DFT results

[r2SCAN + harmonic transition-state theory] tetragonal RuO2 (P42/mnm), helium diffusing interstitially, maximum over directions, along [001], 1 bar of helium, treated as a dilute solid solution with no compound phases (remark: not checked against measurements; run without spin, though r2SCAN would give the crystal moments; rough, as the barrier is comparable to kT): log₁₀[Φ/(atoms m⁻¹ s⁻¹)] at 100 °C = -15.4, log₁₀[Φ/(atoms m⁻¹ s⁻¹)] at 400 °C = -1.5, log₁₀[Φ/(atoms m⁻¹ s⁻¹)] at 800 °C = 4.9
[r2SCAN+rVV10] HNMe2 adsorbed on GaN(0001), with H on three in four of the top Ga atoms, 0.95 intact molecules per nm² (remark: not checked against measurements; the slab has an unscreened polarization field; a bond of the surface opens): adsorption energy E_ads (negative = exothermic) = -1.84 eV
[r2SCAN meta-GGA] amorphous form of Ga2O3, Ga atom (bonded to 4 O; to 5 O without the defect; 2.27 Å from the defect) at an O vacancy holding one H (charge +1; as H on metal; the missing O was bonded to 3 Ga; nearest metals Ga at 1.7 Å, Ga at 2.1 Å, Ga at 2.3 Å, Ga at 3.3 Å and Ga at 3.3 Å) (remark: not checked against measurements; a learned potential made the glass; without the cell's charged background, about 0.2 eV higher per unit of positive charge; with the core hole its sign may differ): Ga 1s XPS binding energy shift (initial-state approximation) referenced to the mean of all Ga sites in the defect-free film = 0.17 eV, initial-state chemical shift of the Ga 1s XPS binding energy from the same atom's defect-free value = 0.14 eV
[ωB97M-V/SMD//B3LYP-D4] SiF3-NHSiH3 + H2O reaction in aqueous solution (Si–N cleavage, silicon nitride cluster model), 6 additional explicit water molecules, pure water, associative mechanism (remark: this method missed its lab check): Gibbs free energy of the reactant complex relative to the separated reactants at 25 °C = 25.8 kJ/mol, Gibbs free energy of the first intermediate (adduct) relative to the separated reactants at 25 °C = 4.0 kJ/mol, free energy of the hydrogen-transfer transition state TS2 with respect to the isolated reactants at 25 °C = 7.1 kJ/mol, Gibbs free energy of the second intermediate (adduct) relative to the separated reactants at 25 °C = -20.1 kJ/mol, G(product complex) − G(separated reactants) at 25 °C = -45.3 kJ/mol
[LAK ΔSCF on r2SCAN geometries] amorphous In-Ga-Zn-O (In:Ga:Zn = 1:3:6), hydroxyl's O at interstitial H (charge -1; with two electrons trapped on metals) (remark: a learned potential made the glass; without the cell's charged background, about 0.2 eV higher per unit of positive charge; some sites may ionize in a larger cell; some sites include a lasting rearrangement of the glass; most sites are probably less stable than at charge +1): O 1s ⟨ΔE_b⟩ over the 4 sites with bonds to 2 Zn (zero at the mean O binding energy of the film without defects) = 0.55 eV, O 1s ⟨ΔE_b⟩ over the 4 sites with bonds to 3 Zn (zero at the mean O binding energy of the film without defects) = 0.99 eV
[rev-vdW-DF2] dissociation of adsorbed SiH(CH3)3 into adsorbed Si(CH3)3 and H on F-precovered Mo(110) (10.7 F atoms per nm²), slab cell with a surface area of 1.12 nm² (remark: the layer has a lower arrangement that the search missed; the layer rearranges into a higher form than its reference, and a lower one may exist): silicon-hydrogen distance in the activated complex (bond being broken) = 2.02 Å, modulus of the imaginary harmonic frequency of the transition structure on a rigid slab = 152 cm^-1, net Bader charge of the adsorbate at the transition state = -0.01 e, change in forward activation energy on including zero-point energy = -0.04 eV
[r2SCAN+rVV10] bilayer of WSiGeN4 (N-Si-N-W-N-Ge-N from the bottom) on WSi2N4 sliding from AbBcBbA BcCaCcB to AbBcBbA CaAbAaC stacking, site letters run upward, cations lowercase and anions uppercase, layers constrained to equal in-plane lattice constants (remark: not checked against measurements): interlayer binding energy (in AbBcBbA BcCaCcB stacking) = 27.28 meV/Å², sliding barrier (out of AbBcBbA BcCaCcB stacking) = 13.57 meV per unit cell, sliding barrier per area (out of AbBcBbA BcCaCcB stacking) = 1.840 meV/Å², sliding barrier (out of AbBcBbA CaAbAaC stacking) = 13.54 meV per unit cell, peak interlayer shear stress (out of AbBcBbA BcCaCcB stacking) = 551 MPa
[PBEsol on HSE06 geometries] zinc-blende InP (F-43m), C on P's site next to P on In's site, charge 0, spin 1/2, about Cs symmetry, nucleus: In with 1 C at 2.32 Å and 3 P at 2.58 to 2.61 Å, 5.98 Å from the atom with the most spin: ∫(ρ↑ − ρ↓) dV over the atom's Voronoi cell = 0.025 electrons
[r2SCAN meta-GGA] amorphous gallium zinc oxide with an atomic Ga:Zn ratio of 1:5, O atom (bonded to 1 Ga and 3 Zn; 3.56 Å from the defect) at interstitial H (charge +1; as a hydroxyl; nearest metals Zn at 2.4 Å, Zn at 2.6 Å, Zn at 3.1 Å, Ga at 3.1 Å and Zn at 3.1 Å) (remark: not checked against measurements; a learned potential made the glass; without the cell's charged background, about 0.2 eV higher per unit of positive charge; with the core hole its sign may differ): O 1s XPS binding energy shift (initial-state approximation) referenced to the mean of all O sites in the defect-free film = 0.15 eV, initial-state chemical shift of the O 1s XPS binding energy from the same atom's defect-free value = 0.01 eV
[TASK on r2SCAN geometries] Sb-site-doped AlSb (F-43m) with 5.4×10²⁰ C atoms per cm³ (3.12% of that sublattice), periodic doping, neutral charge state, lattice vectors held at pristine r2SCAN+rVV10 values, SOC off (remark: the same calculation in HSE06 missed its lab check): hole optical mass = 0.418 mₑ, bare free-carrier plasmon energy = 1.33 eV
[PBEsol on HSE06 geometries] monoclinic HfO2 (P21/c), Ti on Hf's site next to interstitial N, charge +2, spin 1/2, about C1 symmetry, nucleus: Ti with 7 O at 1.88 to 2.22 Å and 1 N at 2.59 Å, part of the defect, 2.59 Å from the atom with the most spin (remark: transition-metal guests' couplings missed their lab check): isotropic HFCC of titanium-47 = -3.04 MHz, dipolar hyperfine constant T for ⁴⁷Ti (A∥ = a_iso + 2T) = -0.41 MHz
[ωB97M-V/SMD//B3LYP-D4] the fifth transition state in the aqueous cleavage of the Si-N bond of Si(NH2)2(OH)-N(SiH3)2 (a cluster model of silicon nitride) by HF2⁻ with NH4⁺, 3 further explicit waters, etchant at 1 mol/L, its parts already together, associative path; at this point: H transfer: bond order (Wiberg) of the Si–N linkage to the departing fragment = 0.49, IAO net charge q(Si) of the central atom = 1.80 e, IAO charge q(N) of the leaving atom = -1.20 e